Computed values

Compound & Space group & System & Functional & Result \\
\hline
Ta2SiSeTe & P3m1 & -1% uniaxial strain along [1-100] & OFR2 & density of states within about 0.2 eV of the Fermi level 0.267 states/eV per atom \\
CuCr2S4 & P2/m & - & LDA & density of states within about 0.2 eV of the Fermi level 0.557 states/eV per atom; largest spin moment on one atom 2.342 μB \\
GaCo$_{2}$Ge & No. 225 & on the lattice of Co2AlGe & BEEF-vdW & density of states within about 0.2 eV of the Fermi level 0.371 states/eV per atom; mean Fermi velocity 4.983 10⁵ m/s; spin polarisation near the Fermi level 32.46 %; shear modulus (Hill average) 59.18 GPa; Young's modulus (Hill average) 160.5 GPa; elastic constant C11 263.7 GPa \\
Ta3C & Cmcm & - & mBEEF & density of states within about 0.2 eV of the Fermi level 0.450 states/eV per atom \\
GaCdGd & No. 194 & on the lattice of GdZnGa & r²SCAN & density of states within about 0.2 eV of the Fermi level 0.428 states/eV per atom; spin polarisation near the Fermi level -0.67 %; largest spin moment on one atom 6.912 μB \\
ZrNi2Sb & P63/mmc & - & AM05 & density of states within about 0.2 eV of the Fermi level 0.734 states/eV per atom \\
LaZn3Al & I4mm & +1.6% uniaxial strain along [110] & WC & density of states within about 0.2 eV of the Fermi level 0.442 states/eV per atom; energy relative to the unstrained cell 1.757 meV/atom; uniaxial stress, positive in tension 1.675 GPa \\
Sn$_{2}$Cu$_{2}$YBa & No. 164 & on the lattice of BaYCu2Pb2 & HSE06 & density of states within about 0.2 eV of the Fermi level 0.333 states/eV per atom \\
HfTiCN & No. 160 & - & PBEsol & density of states within about 0.2 eV of the Fermi level 0.298 states/eV per atom; mean Fermi velocity 6.661 10⁵ m/s \\
Ag & No. 223 & - & HSE06 & density of states within about 0.2 eV of the Fermi level 0.211 states/eV per atom \\
Bi$_{3}$S$_{4}$ & No. 166 & - & r2SCAN+rVV10+SOC & density of states within about 0.2 eV of the Fermi level 0.343 states/eV per atom \\
Ag$_{3}$Au$_{2}$Y$_{3}$ & No. 189 & +3% uniaxial strain along [11-20], other dimensions held & MS-PBEl & density of states within about 0.2 eV of the Fermi level 0.554 states/eV per atom \\